{"compound": "Pb₄S₂TeSe", "space_group": "#42", "method": "GGA-PBEsol", "ΔE_mix vs. Pmm2 Pb₂STe and Pmm2 Pb₂SSe [meV/atom]": 8.087}
{"compound": "AlCu", "space_group": "P4/mmm", "system": "(110) surface, 5.9 Å film", "method": "EAM (force field)", "surface formation energy [J/m2]": 1.43}
{"compound": "Ta₃Nb₃As₂P₄", "space_group": "#8", "system": "point defect Hf_Ta (site 2 of 3), 11.1% Hf doping", "method": "GGA-PBE", "lattice parameter a [Å]": 12.07, "unit cell dimension b [Å]": 3.375, "cell length c [Å]": 10.20, "mean dopant–neighbour distance over the 6 closest atoms [Å]": 2.605, "relative variation of the volume per atom [%]": 0.683}
{"compound": "(110)-oriented hafnium zirconate surface", "space_group": "#88", "system": "d_slab = 5.4 Å", "method": "GGA-PBEsol", "E_vac − E_VBM [eV]": 5.29}
{"compound": "spinel cadmium indium oxide", "space_group": "#227", "method": "GGA-PBEsol", "calculated energy gap [eV]": 0.88}
{"compound": "YNbO4", "space_group": "P2/c", "method": "LDA", "m_h* (harmonic average over directions) [m_0]": 1.691}
{"compound": "(112̄0)-oriented silver indium diselenide surface", "space_group": "#156", "system": "d_slab = 4.3 Å", "method": "GGA-PBEsol", "E_vac − E_VBM [eV]": 5.68}
{"compound": "RhCo", "space_group": "P-6m2", "system": "(11-20) surface, 5.2 Å film", "method": "GGA-PBE", "E_vac − E_F [eV]": 4.24}
{"compound": "CoAgCuIn", "space_group": "P3m1", "method": "MACE-MPA-0 (machine-learned potential)", "V/N [Å³ per atom]": 17.3}
{"compound": "MgZnTe2", "space_group": "P3m1", "system": "As substituting for Te (site 5 of 6), 5.56% As", "method": "HSE", "remark": "doubtful", "total magnetic moment per cell [μ_B]": 0.000, "largest atomic spin magnetic moment [μ_B]": 0.000}
{"compound": "LiCaN", "space_group": "Pnma", "system": "(010) surface, 7.3 Å film", "method": "HSE06@PBE", "calculated energy gap [eV]": 1.66}
{"compound": "(010)-oriented monoclinic hafnium dioxide surface", "space_group": "#14", "system": "d_slab = 5.1 Å", "method": "PET-OMat-S (machine-learned potential)", "surface formation energy [J/m2]": 2.41}
{"compound": "(100)-oriented FeB-type hafnium monosilicide surface", "system": "d_slab = 13.7 Å", "method": "GGA-PBEsol", "average nearest-neighbour interatomic distance [Å]": 2.547, "distance between the top and bottom atomic planes of the slab [Å]": 12.05, "minimum atomic pair distance r_min [Å]": 2.419}
{"compound": "Pd₅InP", "space_group": "#123", "system": "point defect As_P, substitution level 1/4", "method": "GGA-PBEsol", "DOS near E_F (about ±0.4 eV) [states/eV per atom]": 0.212}
{"compound": "Cd₃HgTe₄", "space_group": "#160", "system": "point defect As_Te (site 1 of 4), substitution level 1/16", "method": "GGA-PBE", "substitutional energy [eV]": 1.38}
{"compound": "(100)-oriented CaCo₂P₂ surface", "space_group": "#139", "system": "d_slab = 3.8 Å", "method": "GGA-PBEsol", "magnetic moment per atom [μB/atom]": 0.00}